Compound; Symmetry; Case; Functional; Remark; Surface energy [J/m2]
SrRuIrGa2; I-4m2; (100) surface, 8.5 Å film; PET-OMat-S (machine-learned potential); -; 1.26
Y5AuSe4; I4/m; (100) surface, 18.1 Å film; HSE06; doubtful: it includes the strain energy of another functional's geometry; 0.97
orthorhombic HfMoN₂(100); Pnma, #62; 13.6 Å thick layer; HSE12s; doubtful: it includes the strain energy of another functional's geometry; 3.45
tetragonal LaCu₂(100); I4₁/amd, #141; 11.9 Å thick layer; r2SCAN; -; 1.14
tetragonal Ni₂AgCuIn₈(110); P422, #89; 9.3 Å thick layer; r2SCAN+rVV10; -; 0.84
η-AuSn4; Ccce; (010) surface, 11.7 Å film; SOGGA; doubtful: it includes the strain energy of another functional's geometry; 0.48
Sc5PtNi4; P4/mmm; (101) surface, 9.3 Å film; HSE06; doubtful: it includes the strain energy of another functional's geometry; 1.82
rhombohedral LaScSe₂(11-20); R-3m, #166; 15.9 Å thick layer; HSE12s; doubtful: it includes the strain energy of another functional's geometry; 0.87